Simulation summary

According to DFT-r2SCAN, Sc6Co7Al16 [Fm-3m] has a formation energy per atom of -0.54 eV per atom. At the DFT-r2SCAN level, In5Rh2Hf4 [P2/m] shows a formation energy per atom of -0.52 eV per atom. At the r²SCAN+U level, V3O5F [P2/m] shows a formation energy per atom of -2.61 eV per atom. At the r²SCAN+U level, CuNaPO4 [P2_1/c] shows a formation energy per atom of -2.07 eV per atom. At the DFT-r2SCAN level, CaSrBa2 [Pmmm] shows a formation energy per atom of 0.01 eV per atom. According to DFT-r2SCAN, Na3CuTi3S8 [R-3m] has a formation energy per atom of -1.33 eV per atom. According to r²SCAN+rVV10, NbTi2Te6 [C2/m] has a formation energy per atom of -0.71 eV per atom. At the r²SCAN+U level, Cu3TiO4 [P2/m] shows a formation energy per atom of -1.60 eV per atom. According to DFT-r2SCAN, FeZr3 [C2/m] has a formation energy per atom of 0.00 eV per atom. At the DFT-r2SCAN level, Al2C [P-3m1] shows a formation energy per atom of -0.05 eV per atom. According to r²SCAN+rVV10, GaAc4Cl5 [Immm] has a formation energy per atom of -1.99 eV per atom. According to r²SCAN+rVV10, Ag2Pt(NH3)4(C2O4)2 [P2_1/c] has a formation energy per atom of -0.66 eV per atom.